Computed values

Q: What does r2SCAN molecular dynamics give for a recoiling O atom in Al₂O₃ (aluminium oxide) (corundum structure, PKA coordinated by 4 Al, 190-atom supercell, T = 0 K, recoil direction about 3° from [11-20] and 24° from the direction to a bonded neighbor, impact parameter 0.2 Å with the O atom 4.8 Å ahead)?
A: The maximum kinetic energy of any atom other than the PKA at a recoil energy of 39.1 eV is 11.7 eV and the maximum kinetic energy of any atom other than the PKA at a recoil energy of 42.8 eV is 12.6 eV.

Q: What does r2SCAN molecular dynamics give for a recoiling N atom in AlN [P63mc] (wurtzite structure, bonded to 4 Al, 192-atom cell at 0 K, kicked about 3° off [000-1], 3° from pointing at a bonded neighbour, on a line that passes 0.1 Å from the Al atom 1.9 Å ahead)?
A: The maximum kinetic energy of any atom other than the PKA at a recoil energy of 106 eV is 80.9 eV, the maximum kinetic energy of any atom other than the PKA at a recoil energy of 117 eV is 89.9 eV and the maximum kinetic energy of any atom other than the PKA at a recoil energy of 128 eV is 99.0 eV.

Task: estimate the r2SCAN molecular dynamics result for a recoiling C atom in cubic C (carbon) [Fd-3m] (primary knock-on atom with 4 bonds to carbon, 0 K simulation cell of 184 atoms, launched roughly 3° off [-1-1-1] and 69° from head-on toward a bonded neighbor, launch line passing 0.2 Å from the carbon atom 4.6 Å ahead).
Answer: maximum kinetic energy of any atom other than the PKA at a recoil energy of 32.6 eV 1.0 eV and maximum kinetic energy of any atom other than the PKA at a recoil energy of 35.7 eV 3.0 eV

Q: What does r2SCAN molecular dynamics give for a recoiling C atom in cubic SiC (silicon carbide) [F-43m] (PKA bonded to 4 Si, 184-atom supercell, 0 K, recoil along [0.75 0.4 1], 54° from the direction to a bonded neighbor, impact parameter 1.0 Å relative to the C atom 2.9 Å ahead)?
A: The maximum kinetic energy of any atom other than the PKA at a recoil energy of 11.9 eV is 2.3 eV, the maximum kinetic energy of any atom other than the PKA at a recoil energy of 14.3 eV is 2.5 eV, the maximum kinetic energy of any atom other than the PKA at a recoil energy of 17.2 eV is 1.4 eV, the maximum kinetic energy of any atom other than the PKA at a recoil energy of 20.6 eV is 1.3 eV, the maximum kinetic energy of any atom other than the PKA at a recoil energy of 24.8 eV is 2.0 eV and the maximum kinetic energy of any atom other than the PKA at a recoil energy of 27.1 eV is 2.8 eV.

Task: estimate the r2SCAN molecular dynamics result for a recoiling As atom in cubic GaAs (gallium(III) arsenide) [F-43m] (primary knock-on atom with 4 bonds to gallium, 0 K simulation cell of 144 atoms, launched roughly 3° off [-1-1-1] and 3° from head-on toward a bonded neighbor, launch line passing 0.1 Å from the gallium atom 2.5 Å ahead).
Answer: maximum kinetic energy of any atom other than the PKA at a recoil energy of 6.91 eV 4.4 eV, maximum kinetic energy of any atom other than the PKA at a recoil energy of 8.29 eV 5.4 eV, maximum kinetic energy of any atom other than the PKA at a recoil energy of 9.95 eV 6.8 eV, maximum kinetic energy of any atom other than the PKA at a recoil energy of 10.9 eV 7.5 eV and maximum kinetic energy of any atom other than the PKA at a recoil energy of 11.9 eV 8.4 eV

Task: estimate the r2SCAN molecular dynamics result for a recoiling O atom in cubic MgO (magnesia) [Fm-3m] (T = 0 K, 184 atoms, CN = 6 (Mg), initial velocity along [0.2 -0.44 1], 26° off the PKA→bonded neighbor vector, impact parameter b = 0.8 Å to Mg 4.6 Å ahead).
Answer: maximum kinetic energy of any atom other than the PKA at a recoil energy of 39.1 eV 10.1 eV and maximum kinetic energy of any atom other than the PKA at a recoil energy of 42.8 eV 10.8 eV

Q: What does r2SCAN molecular dynamics give for a recoiling Ge atom in cubic Ge1 Si1 [F-43m] (primary knock-on atom with 4 bonds to silicon, 0 K simulation cell of 144 atoms, launched roughly 3° off [100] and 52° from head-on toward a bonded neighbor, launch line passing 1.8 Å from the silicon atom 4.2 Å ahead)?
A: The maximum kinetic energy of any atom other than the PKA at a recoil energy of 17.2 eV is 2.1 eV.

Q: What does r2SCAN molecular dynamics give for a recoiling Ge atom in cubic Ge (germanium) [Fd-3m] (T = 0 K, 144 atoms, CN = 4 (Ge), initial velocity along [-0.04 -0.73 1], 35° off the PKA→bonded neighbor vector, impact parameter b = 0.6 Å to Ge 4.0 Å ahead)?
A: The maximum kinetic energy of any atom other than the PKA at a recoil energy of 6.91 eV is 2.4 eV, the maximum kinetic energy of any atom other than the PKA at a recoil energy of 8.29 eV is 2.3 eV, the maximum kinetic energy of any atom other than the PKA at a recoil energy of 9.95 eV is 2.7 eV, the maximum kinetic energy of any atom other than the PKA at a recoil energy of 11.9 eV is 3.1 eV, the maximum kinetic energy of any atom other than the PKA at a recoil energy of 14.3 eV is 3.6 eV and the maximum kinetic energy of any atom other than the PKA at a recoil energy of 17.2 eV is 4.1 eV.

Q: What does r2SCAN molecular dynamics give for a recoiling Si atom in Si₃N₄ (silicon nitride) (β-Si₃N₄ structure, PKA coordinated by 4 N, 182-atom supercell, 0 K, recoil direction [-0.23 -0.31 0.54 1], 41° from the direction to a bonded neighbor, impact parameter 0.8 Å with the N atom 3.8 Å ahead)?
A: The maximum kinetic energy of any atom other than the PKA at a recoil energy of 35.7 eV is 4.0 eV, the maximum kinetic energy of any atom other than the PKA at a recoil energy of 42.8 eV is 5.2 eV, the maximum kinetic energy of any atom other than the PKA at a recoil energy of 51.4 eV is 8.7 eV, the maximum kinetic energy of any atom other than the PKA at a recoil energy of 56.3 eV is 11.0 eV and the maximum kinetic energy of any atom other than the PKA at a recoil energy of 61.6 eV is 13.6 eV.

Task: estimate the r2SCAN molecular dynamics result for a recoiling Si atom in Si [Fd-3m] (bonded to 4 Si, 144-atom cell at 0 K, kicked along [0.72 1 0.27], 24° from pointing at a bonded neighbour, on a line that passes 1.0 Å from the Si atom 2.1 Å ahead).
Answer: maximum kinetic energy of any atom other than the PKA at a recoil energy of 6.91 eV 3.1 eV, maximum kinetic energy of any atom other than the PKA at a recoil energy of 8.29 eV 3.5 eV, maximum kinetic energy of any atom other than the PKA at a recoil energy of 9.95 eV 4.2 eV, maximum kinetic energy of any atom other than the PKA at a recoil energy of 11.9 eV 5.1 eV, maximum kinetic energy of any atom other than the PKA at a recoil energy of 14.3 eV 6.1 eV and maximum kinetic energy of any atom other than the PKA at a recoil energy of 17.2 eV 7.2 eV

Q: What does r2SCAN molecular dynamics give for a recoiling S atom in WS₂ (tungsten disulphide) (2H polytype, bonded to 3 W, 150-atom cell at 0 K, at r2SCAN+rVV10's lattice, kicked about 3° off the line of one of its bonds, towards that neighbour, 3° from pointing at a bonded neighbour, 47° from the c axis, on a line that passes 0.1 Å from the W atom 2.4 Å ahead)?
A: The maximum kinetic energy of any atom other than the PKA at a recoil energy of 6.91 eV is 2.3 eV, the maximum kinetic energy of any atom other than the PKA at a recoil energy of 9.95 eV is 3.5 eV, the maximum kinetic energy of any atom other than the PKA at a recoil energy of 14.3 eV is 5.2 eV, the maximum kinetic energy of any atom other than the PKA at a recoil energy of 15.7 eV is 5.8 eV and the maximum kinetic energy of any atom other than the PKA at a recoil energy of 17.2 eV is 6.5 eV.

Q: What does r2SCAN molecular dynamics give for a recoiling Si atom in SiO2 (α-quartz structure, bonded to 4 O, 180-atom cell at 0 K, kicked along [-0.76 1 -0.24 0.7], 9° from pointing at a bonded neighbour, on a line that passes 0.2 Å from the O atom 1.6 Å ahead)?
A: The maximum kinetic energy of any atom other than the PKA at a recoil energy of 11.9 eV is 5.6 eV, the maximum kinetic energy of any atom other than the PKA at a recoil energy of 14.3 eV is 6.9 eV, the maximum kinetic energy of any atom other than the PKA at a recoil energy of 17.2 eV is 8.6 eV, the maximum kinetic energy of any atom other than the PKA at a recoil energy of 20.6 eV is 10.7 eV, the maximum kinetic energy of any atom other than the PKA at a recoil energy of 24.8 eV is 13.3 eV and the maximum kinetic energy of any atom other than the PKA at a recoil energy of 27.1 eV is 14.7 eV.

Task: estimate the r2SCAN molecular dynamics result for a recoiling Hf atom in HfO2 (monoclinic baddeleyite structure, axes a < b < c, β = 99°, bonded to 7 O, 192-atom cell at 0 K, kicked about 3° off [100], 33° from pointing at a bonded neighbour, on a line that passes 1.1 Å from the O atom 1.7 Å ahead).
Answer: maximum kinetic energy of any atom other than the PKA at a recoil energy of 42.8 eV 3.0 eV